First-principles data

Crystal; Functional; Remark; Activation energy E_a (reference: reactants adsorbed separately) [eV]
reaction Al(C2H5)3* + ZrCpCl3* → Al(C2H5)3Cl* + ZrCpCl2* on Al-terminated D023-ZrAl3(110); r2SCAN+rVV10//rev-vdW-DF2; the same calculation in rev-vdW-DF2 missed its lab check; 0.91